O interstitial in amorphous In-Ga-O (In:Ga = 2:1) (site where the defect resides as a peroxide in charge state 0, first O coordinated by In (2.18, 2.23, 2.26 Å), second O by In (2.17, 2.43, 2.56 Å)) was studied in HSE06 hybrid DFT (remark: a learned potential made the glass; not checked against measurements, and a related check on crystals missed; a single hole may be bound too weakly; one site in one model; a lower form of another sort isn't counted), where its transition level ε(2−/1−) measured down from the CBM equals 1.69 eV and its transition level ε(2−/1−) measured from the VBM equals 0.87 eV.
Iridium substituting for silicon in zircon (ZrSiO<sub>4</sub>) was studied in DD-RSH-CAM (remark: spin-orbit coupling matters here, and is left out; less sure for a partly filled d or f shell), where its transition level ε(4−/3−) measured from the VBM equals 6.55 eV and its transition level ε(4−/3−) measured down from the CBM equals 1.45 eV.